Relaxed structures from a DFT study of interstitial Na at the 90° Shockley partial in Ge (Fd-3m)

They can include metastable forms and reference structures, such as a clean host or a free molecule. Learned potentials proposed many of the starting structures, and made any amorphous part.

The defect in the dipole's cell (Ge576Na, charge -1), relaxed in r2SCAN:
577
Lattice="19.6782 -19.7375 0.0104 21.9969 19.7375 -0.0297 0 0 16.0607" pbc="T T T"
Ge 20.514 -16.856 0.019
Ge 22.794 -16.018 0.014
Ge 15.742 -13.565 0.02
Ge 22.699 -13.561 0.012
Ge 18.058 -12.738 0.02
Ge 24.977 -12.694 0.009
Ge 11.013 -10.286 0.014
Ge 18.021 -10.272 0.014
Ge 24.949 -10.252 0.007
Ge 20.342 -9.455 0.012
Ge 20.365 -6.995 0.012
Ge 27.268 -6.994 -0.001
Ge 15.729 -6.157 0.004
Ge 22.687 -6.176 0.009
Ge 29.577 -6.193 0.021
Ge 8.614 -6.142 0.002
Ge 36.34 -3.811 -0.012
Ge 15.827 -3.688 0.002
Ge 22.778 -3.718 0.009
Ge 29.614 -3.745 0.035
Ge 3.831 -2.877 0.013
Ge 18.198 -2.879 0.004
Ge 25.108 -2.913 0.004
Ge 18.512 -0.427 0.006
Ge 1.137 0.415 0.032
Ge 35.544 2.821 0.016
Ge 21.144 2.87 -0.007
Ge 14.358 3.018 0.01
Ge 23.488 3.705 -0.006
Ge 30.626 3.67 0.05
Ge 37.844 3.707 0.006
Ge 16.66 3.764 -0.002
Ge 16.722 6.2 0.001
Ge 23.609 6.165 -0.009
Ge 30.65 6.154 0.008
Ge 33.017 6.946 -0.007
Ge 19.028 7.004 -0.007
Ge 25.949 6.978 -0.006
Ge 25.984 9.448 -0.011
Ge 12.161 9.457 -0.014
Ge 19.05 9.451 -0.004
Ge 14.461 10.253 0.022
Ge 21.353 10.281 -0.013
Ge 28.315 10.267 0.001
Ge 21.319 12.737 -0.014
Ge 28.291 12.744 -0.016
Ge 16.729 13.495 -0.015
Ge 23.623 13.564 -0.019
Ge 23.526 16.024 -0.018
Ge 18.906 16.832 -0.014
Ge 3.502 -0.414 0.078
Ge 7.952 0.451 0.064
Ge 14.438 12.684 0.059
Ge 31.934 -2.992 0.16
Ge 13.924 0.641 0.268
Ge 32.589 -0.676 0.712
Ge 11.604 0.649 1.296
Ge 34.867 -0.646 1.75
Ge 11.043 3.001 1.835
Ge 12.197 -6.08 1.943
Ge 12.233 -3.577 1.867
Ge 8.719 7.068 1.936
Ge 17.06 -16.857 2.031
Ge 19.351 -16.015 2.029
Ge 19.239 -13.559 2.024
Ge 26.128 -13.526 2
Ge 14.514 -12.788 2.026
Ge 21.541 -12.734 2.019
Ge 14.507 -10.294 2.012
Ge 21.502 -10.278 2.016
Ge 28.379 -10.249 1.984
Ge 16.843 -9.461 2.025
Ge 30.692 -9.495 2.002
Ge 9.842 -9.433 2.025
Ge 23.805 -9.445 2.017
Ge 30.685 -7.076 2.013
Ge 16.873 -6.982 2.023
Ge 23.827 -6.995 2.016
Ge 9.845 -6.926 2.006
Ge 19.216 -6.171 2.022
Ge 26.137 -6.179 2.009
Ge 5.034 -3.687 2.026
Ge 19.316 -3.705 2.023
Ge 26.224 -3.728 2.014
Ge 35.236 -3.042 2.018
Ge 21.662 -2.879 2.017
Ge 28.534 -2.924 2.049
Ge 7.355 -2.827 2.037
Ge 14.673 -2.815 1.989
Ge 28.779 -0.465 1.971
Ge 21.934 -0.423 1.999
Ge 17.487 0.425 2.037
Ge 24.292 0.415 1.97
Ge 39.385 0.418 1.999
Ge 4.271 2.886 2.014
Ge 17.718 2.881 2.01
Ge 24.639 2.865 1.992
Ge 34.185 3.537 2.008
Ge 20.038 3.705 2.007
Ge 27.03 3.66 2.011
Ge 6.515 3.769 1.978
Ge 13.272 3.898 1.992
Ge 27.124 6.139 1.995
Ge 34.173 6.059 1.998
Ge 20.148 6.162 2.001
Ge 13.3 6.303 2.007
Ge 29.485 6.936 2.049
Ge 15.61 7.034 2.01
Ge 22.466 6.995 2
Ge 29.508 9.439 2.008
Ge 15.614 9.461 2.024
Ge 22.501 9.457 1.998
Ge 17.907 10.276 2.005
Ge 24.822 10.281 1.996
Ge 17.872 12.717 2.007
Ge 24.798 12.748 1.993
Ge 20.158 13.553 1.997
Ge 27.118 13.582 1.994
Ge 20.059 16.003 1.993
Ge 22.336 16.845 1.99
Ge 22.03 19.307 2.005
Ge 32.974 -6.287 2.107
Ge 15.177 -0.386 2.078
Ge 4.676 0.436 2.083
Ge 31.725 2.764 2.116
Ge 32.963 -3.864 2.172
Ge 7.089 -0.355 2.189
Ge 31.129 0.324 2.454
Ge 11.746 -0.358 3.598
Ge 11.128 -2.763 3.905
Ge 38.192 -0.443 3.947
Ge 35.784 0.357 3.856
Ge 9.89 3.855 3.857
Ge 9.875 6.277 3.919
Ge 20.522 -16.851 4.035
Ge 22.799 -16.01 4.033
Ge 15.734 -13.583 4.027
Ge 22.695 -13.561 4.026
Ge 18.053 -12.75 4.029
Ge 24.981 -12.729 4.019
Ge 11.009 -10.303 4.025
Ge 18.023 -10.284 4.025
Ge 24.94 -10.287 4.019
Ge 20.344 -9.463 4.024
Ge 27.232 -9.468 4
Ge 13.337 -9.429 4.012
Ge 20.372 -7.001 4.022
Ge 27.232 -7.042 4.014
Ge 13.35 -6.925 3.982
Ge 29.542 -6.31 4.017
Ge 22.691 -6.171 4.022
Ge 8.681 -6.056 4.024
Ge 15.71 -6.131 4.029
Ge 29.567 -3.905 4.033
Ge 15.783 -3.65 4.033
Ge 22.791 -3.714 4.017
Ge 8.672 -3.535 4.014
Ge 3.802 -2.884 4.024
Ge 18.175 -2.866 4.034
Ge 25.113 -2.891 4.015
Ge 3.483 -0.421 4.032
Ge 25.343 -0.436 3.989
Ge 1.158 0.425 4.013
Ge 20.854 0.415 4.042
Ge 27.656 0.385 3.952
Ge 28.165 2.811 4.034
Ge 35.501 2.828 3.988
Ge 14.296 2.909 3.974
Ge 21.158 2.868 4.011
Ge 7.626 3.016 4.012
Ge 16.606 3.714 4.013
Ge 23.504 3.7 4.006
Ge 37.822 3.686 3.998
Ge 16.701 6.166 4.015
Ge 23.62 6.167 4.002
Ge 33.004 6.926 4.015
Ge 19.011 6.984 4.007
Ge 25.964 6.984 4.003
Ge 12.162 7.072 4.012
Ge 19.04 9.434 4.007
Ge 12.154 9.49 4.022
Ge 26.003 9.462 3.998
Ge 14.467 10.242 4.041
Ge 21.342 10.271 4.007
Ge 28.339 10.298 4.01
Ge 21.311 12.727 4.004
Ge 28.339 12.792 3.995
Ge 16.724 13.513 4.026
Ge 23.612 13.554 3.999
Ge 23.507 16.011 3.997
Ge 18.908 16.844 4.002
Ge 36.345 -3.784 4.054
Ge 18.487 -0.413 4.088
Ge 14.035 0.45 4.056
Ge 30.652 6.078 4.074
Ge 14.452 12.663 4.081
Ge 31.801 -3.017 4.193
Ge 30.607 3.573 4.154
Ge 8.056 0.627 4.294
Ge 31.231 -0.675 4.761
Ge 10.365 0.64 5.333
Ge 28.902 -0.648 5.763
Ge 10.925 2.981 5.864
Ge 17.028 -16.864 6.041
Ge 19.33 -16.029 6.042
Ge 19.229 -13.568 6.041
Ge 26.126 -13.512 6.04
Ge 14.557 -12.743 6.035
Ge 21.532 -12.743 6.037
Ge 14.528 -10.266 6.017
Ge 21.493 -10.287 6.035
Ge 28.385 -10.26 6.003
Ge 23.796 -9.46 6.027
Ge 30.684 -9.462 6.038
Ge 9.839 -9.444 6.035
Ge 16.86 -9.448 6.031
Ge 16.887 -6.979 6.024
Ge 23.813 -7.013 6.03
Ge 30.678 -7.042 6.05
Ge 9.845 -6.938 6.026
Ge 19.229 -6.169 6.029
Ge 26.118 -6.208 6.023
Ge 12.192 -6.089 6.006
Ge 26.175 -3.773 6.027
Ge 5.019 -3.707 6.019
Ge 19.336 -3.708 6.026
Ge 12.218 -3.588 5.976
Ge 28.478 -3.028 6.015
Ge 21.682 -2.877 6.028
Ge 35.174 -2.928 6.034
Ge 7.321 -2.823 6.011
Ge 34.899 -0.463 5.965
Ge 21.98 -0.426 6.033
Ge 24.313 0.421 6.017
Ge 39.362 0.41 5.95
Ge 4.277 2.898 6.028
Ge 17.701 2.872 6.023
Ge 24.635 2.872 6.017
Ge 13.234 3.743 5.991
Ge 20.032 3.698 6.015
Ge 27.007 3.685 6.021
Ge 34.322 3.663 6.033
Ge 6.526 3.792 6.04
Ge 34.234 6.14 6.018
Ge 13.269 6.188 6.002
Ge 20.144 6.158 6.014
Ge 27.115 6.154 6.016
Ge 8.734 7.046 5.955
Ge 15.576 6.99 6.025
Ge 22.467 6.985 6.011
Ge 29.469 6.962 6.049
Ge 15.596 9.429 6.044
Ge 22.501 9.447 6.01
Ge 29.501 9.45 6.021
Ge 17.898 10.244 6.017
Ge 24.822 10.268 6.008
Ge 17.875 12.685 6.017
Ge 24.794 12.734 6.002
Ge 20.152 13.554 6.011
Ge 27.11 13.565 6.001
Ge 20.063 16.012 6.012
Ge 22.343 16.851 6.006
Ge 22.048 19.318 5.984
Ge 32.978 -6.271 6.094
Ge 14.627 -2.816 6.066
Ge 6.81 -0.386 6.122
Ge 4.509 0.432 6.063
Ge 17.311 0.429 6.095
Ge 31.997 2.797 6.141
Ge 32.956 -3.849 6.155
Ge 14.888 -0.348 6.196
Ge 32.626 0.39 6.453
Ge 10.228 -0.389 7.608
Ge 10.85 -2.8 7.909
Ge 27.938 0.346 7.863
Ge 36.045 0.381 7.933
Ge 9.892 3.842 7.905
Ge 20.515 -16.856 8.048
Ge 22.795 -16.018 8.044
Ge 15.74 -13.566 8.049
Ge 22.699 -13.561 8.043
Ge 18.057 -12.737 8.05
Ge 24.977 -12.694 8.039
Ge 11.011 -10.296 8.044
Ge 18.022 -10.27 8.044
Ge 24.948 -10.253 8.037
Ge 13.346 -9.453 8.027
Ge 20.344 -9.452 8.043
Ge 27.249 -9.435 8.011
Ge 13.375 -6.965 7.998
Ge 20.372 -6.99 8.042
Ge 27.266 -6.996 8.03
Ge 15.728 -6.158 8.034
Ge 22.695 -6.166 8.039
Ge 8.614 -6.142 8.032
Ge 36.327 -3.8 8.016
Ge 8.528 -3.666 8.021
Ge 15.828 -3.689 8.032
Ge 22.799 -3.705 8.039
Ge 3.832 -2.876 8.043
Ge 18.199 -2.879 8.034
Ge 25.13 -2.879 8.032
Ge 18.516 -0.428 8.035
Ge 25.513 -0.436 7.963
Ge 38.349 -0.437 7.99
Ge 20.849 0.418 8.016
Ge 28.212 2.813 7.987
Ge 35.532 2.819 8.041
Ge 7.676 2.918 8.022
Ge 21.15 2.869 8.023
Ge 14.356 3.019 8.041
Ge 23.496 3.702 8.024
Ge 37.834 3.705 8.034
Ge 16.658 3.765 8.028
Ge 30.654 6.087 8.041
Ge 16.721 6.2 8.031
Ge 23.612 6.163 8.021
Ge 9.867 6.263 7.963
Ge 33.002 6.935 8.023
Ge 12.166 7.037 8.005
Ge 19.027 7.004 8.023
Ge 25.953 6.975 8.025
Ge 25.986 9.445 8.019
Ge 12.16 9.457 8.016
Ge 19.05 9.451 8.026
Ge 21.352 10.281 8.017
Ge 28.317 10.265 8.03
Ge 21.32 12.737 8.016
Ge 28.292 12.742 8.014
Ge 16.723 13.503 8.014
Ge 23.623 13.564 8.011
Ge 23.528 16.024 8.012
Ge 18.898 16.834 8.016
Ge 29.573 -6.194 8.052
Ge 29.607 -3.749 8.064
Ge 3.504 -0.413 8.107
Ge 1.141 0.415 8.06
Ge 7.953 0.451 8.095
Ge 30.623 3.586 8.073
Ge 14.46 10.254 8.053
Ge 14.435 12.686 8.091
Ge 31.917 -2.984 8.194
Ge 13.921 0.641 8.298
Ge 32.479 -0.643 8.73
Ge 11.602 0.65 9.327
Ge 34.797 -0.635 9.758
Ge 12.233 -3.577 9.896
Ge 11.043 3.002 9.866
Ge 26.128 -13.526 10.03
Ge 21.541 -12.733 10.049
Ge 14.506 -10.295 10.041
Ge 21.503 -10.277 10.045
Ge 28.378 -10.249 10.014
Ge 30.692 -9.496 10.033
Ge 23.805 -9.443 10.047
Ge 30.683 -7.078 10.042
Ge 23.829 -6.993 10.046
Ge 9.845 -6.927 10.035
Ge 26.138 -6.175 10.039
Ge 12.197 -6.08 9.972
Ge 26.228 -3.724 10.039
Ge 35.221 -3.024 10.043
Ge 21.668 -2.876 10.042
Ge 14.673 -2.815 10.018
Ge 28.803 -0.46 9.995
Ge 21.956 -0.422 10.017
Ge 24.325 0.408 9.966
Ge 39.386 0.419 10.015
Ge 4.272 2.886 10.044
Ge 17.717 2.881 10.038
Ge 24.654 2.859 10.018
Ge 34.178 3.535 10.037
Ge 27.049 3.648 10.016
Ge 20.038 3.705 10.033
Ge 6.515 3.769 10.008
Ge 13.271 3.898 10.022
Ge 27.131 6.13 10.021
Ge 34.171 6.057 10.025
Ge 20.148 6.161 10.03
Ge 13.3 6.303 10.037
Ge 15.61 7.034 10.04
Ge 22.466 6.995 10.027
Ge 8.719 7.068 9.966
Ge 29.51 9.432 10.034
Ge 22.502 9.457 10.027
Ge 17.907 10.276 10.033
Ge 24.822 10.281 10.024
Ge 17.872 12.718 10.032
Ge 24.799 12.747 10.022
Ge 20.157 13.553 10.026
Ge 27.118 13.583 10.023
Ge 20.059 16.003 10.019
Ge 22.336 16.846 10.018
Ge 22.031 19.307 10.029
Ge 17.06 -16.857 10.055
Ge 19.351 -16.015 10.057
Ge 19.239 -13.558 10.053
Ge 14.512 -12.789 10.055
Ge 16.843 -9.461 10.054
Ge 9.841 -9.434 10.053
Ge 16.874 -6.982 10.053
Ge 32.97 -6.282 10.137
Ge 19.217 -6.169 10.051
Ge 5.035 -3.687 10.055
Ge 19.321 -3.703 10.051
Ge 28.537 -2.918 10.08
Ge 7.355 -2.827 10.066
Ge 15.175 -0.386 10.106
Ge 4.678 0.436 10.113
Ge 17.485 0.425 10.063
Ge 31.719 2.761 10.14
Ge 29.491 6.928 10.061
Ge 15.614 9.46 10.054
Ge 32.954 -3.858 10.199
Ge 7.09 -0.355 10.22
Ge 31.088 0.361 10.46
Ge 11.746 -0.358 11.628
Ge 35.796 0.355 11.842
Ge 11.128 -2.763 11.934
Ge 9.89 3.855 11.888
Ge 9.875 6.278 11.95
Ge 24.981 -12.729 12.049
Ge 24.94 -10.286 12.049
Ge 27.232 -9.467 12.031
Ge 13.337 -9.427 12.041
Ge 27.232 -7.041 12.044
Ge 13.351 -6.924 12.011
Ge 29.543 -6.311 12.047
Ge 22.79 -3.715 12.045
Ge 8.671 -3.535 12.044
Ge 25.11 -2.892 12.041
Ge 25.331 -0.436 12.01
Ge 38.201 -0.442 11.962
Ge 1.158 0.425 12.039
Ge 27.638 0.39 11.951
Ge 35.51 2.826 12.006
Ge 14.296 2.909 12.004
Ge 21.158 2.868 12.036
Ge 7.626 3.016 12.042
Ge 16.606 3.714 12.042
Ge 23.504 3.699 12.023
Ge 37.828 3.686 12.025
Ge 16.702 6.166 12.045
Ge 23.62 6.166 12.028
Ge 33.005 6.93 12.04
Ge 19.011 6.984 12.036
Ge 25.963 6.983 12.023
Ge 12.162 7.072 12.043
Ge 19.04 9.434 12.035
Ge 26.003 9.462 12.025
Ge 21.342 10.271 12.036
Ge 28.339 10.299 12.033
Ge 21.311 12.727 12.033
Ge 28.339 12.793 12.023
Ge 23.612 13.554 12.028
Ge 23.508 16.011 12.025
Ge 18.91 16.843 12.027
Ge 20.522 -16.851 12.063
Ge 22.799 -16.01 12.062
Ge 15.735 -13.583 12.054
Ge 22.695 -13.561 12.056
Ge 18.054 -12.75 12.059
Ge 11.01 -10.3 12.054
Ge 18.023 -10.284 12.055
Ge 20.344 -9.463 12.054
Ge 20.372 -7.001 12.052
Ge 22.69 -6.171 12.051
Ge 8.681 -6.056 12.053
Ge 15.711 -6.13 12.058
Ge 29.57 -3.905 12.059
Ge 36.347 -3.786 12.066
Ge 15.784 -3.649 12.062
Ge 3.803 -2.885 12.053
Ge 18.176 -2.865 12.06
Ge 3.483 -0.421 12.06
Ge 18.488 -0.413 12.11
Ge 14.035 0.449 12.085
Ge 20.854 0.415 12.056
Ge 28.166 2.814 12.058
Ge 30.652 6.089 12.098
Ge 12.154 9.49 12.052
Ge 14.468 10.242 12.07
Ge 14.453 12.663 12.107
Ge 16.725 13.512 12.05
Ge 31.797 -3.001 12.225
Ge 30.61 3.587 12.174
Ge 8.055 0.627 12.324
Ge 31.236 -0.645 12.773
Ge 10.365 0.639 13.363
Ge 28.837 -0.664 13.773
Ge 10.925 2.981 13.894
Ge 14.531 -10.261 14.046
Ge 28.386 -10.259 14.033
Ge 12.192 -6.088 14.036
Ge 5.019 -3.708 14.049
Ge 12.218 -3.587 14.006
Ge 28.475 -3.046 14.045
Ge 7.32 -2.823 14.042
Ge 35.005 -0.492 13.975
Ge 24.279 0.428 14.023
Ge 39.367 0.411 13.972
Ge 24.62 2.877 14.043
Ge 13.235 3.743 14.022
Ge 20.032 3.698 14.042
Ge 26.989 3.694 14.031
Ge 13.27 6.187 14.033
Ge 20.144 6.158 14.043
Ge 27.107 6.162 14.042
Ge 34.242 6.152 14.044
Ge 8.734 7.047 13.986
Ge 22.467 6.985 14.039
Ge 22.501 9.447 14.039
Ge 29.498 9.462 14.048
Ge 17.899 10.243 14.046
Ge 24.822 10.268 14.036
Ge 17.876 12.684 14.043
Ge 24.794 12.734 14.032
Ge 20.153 13.553 14.04
Ge 27.11 13.565 14.031
Ge 20.064 16.011 14.038
Ge 22.344 16.85 14.034
Ge 22.051 19.317 14.01
Ge 17.031 -16.864 14.069
Ge 19.332 -16.028 14.071
Ge 19.229 -13.568 14.07
Ge 26.126 -13.511 14.07
Ge 14.565 -12.737 14.065
Ge 21.533 -12.744 14.067
Ge 21.492 -10.288 14.065
Ge 23.795 -9.462 14.057
Ge 30.686 -9.462 14.069
Ge 9.839 -9.44 14.063
Ge 16.862 -9.447 14.061
Ge 16.887 -6.978 14.054
Ge 23.81 -7.015 14.06
Ge 30.681 -7.041 14.079
Ge 9.845 -6.935 14.056
Ge 32.982 -6.271 14.121
Ge 19.227 -6.17 14.058
Ge 26.116 -6.212 14.053
Ge 26.167 -3.777 14.053
Ge 19.332 -3.709 14.055
Ge 35.191 -2.956 14.06
Ge 21.676 -2.88 14.054
Ge 14.628 -2.815 14.095
Ge 21.956 -0.428 14.056
Ge 4.506 0.431 14.094
Ge 17.314 0.429 14.122
Ge 32.037 2.834 14.147
Ge 4.276 2.898 14.058
Ge 17.702 2.872 14.051
Ge 34.361 3.677 14.061
Ge 6.525 3.792 14.071
Ge 15.576 6.989 14.054
Ge 29.46 6.977 14.063
Ge 15.597 9.428 14.073
Ge 32.959 -3.849 14.175
Ge 6.809 -0.386 14.152
Ge 14.89 -0.347 14.225
Ge 32.762 0.375 14.414
Ge 10.228 -0.389 15.639
Na 30.406 0.861 15.734
Ge 10.85 -2.8 15.94
Ge 27.748 0.326 15.916
Ge 9.892 3.842 15.936
Ge 27.25 -9.434 16.042
Ge 13.376 -6.962 16.029
Ge 25.378 -0.465 16.003
Ge 38.375 -0.437 16.022
Ge 20.843 0.419 16.049
Ge 36.078 0.386 15.97
Ge 28.149 2.84 16.023
Ge 9.867 6.263 15.993
Ge 12.166 7.036 16.036
Ge 13.35 -9.449 16.057
Ge 8.528 -3.665 16.051
Ge 7.676 2.918 16.052
